DFT results

Compound	Symmetry	System	Functional	Result
NiCoFe (010) surface	Imm2, no. 44	3.5 Å film	MACE-MPA-0 (machine-learned potential)	specific surface energy 2.2 J/m²
Nb$_{3}$Se$_{2}$S$_{4}$	P1, no. 1	-	PBE+D3(BJ)	density ρ 5.375 g/cc; mean nearest-neighbour distance 2.490 angstrom; cell parameter a 5.780 angstrom; length of lattice vector b 5.783 angstrom; unit-cell parameter c 6.300 angstrom; average distance between Se and its 3 nearest neighbours 2.598 angstrom
BaH2	Pnma	Y substituting for Ba, 1 in 8	DFT (r2SCAN)	maximum site-projected spin moment 0.042 μ_B
ordered Pb$_{2}$AlTa$_{0.5}$Nb$_{0.5}$O$_{6}$	I4/mmm, no. 139	-	SevenNet-l3i5 (machine-learned potential)	V/N 13 Å³ per atom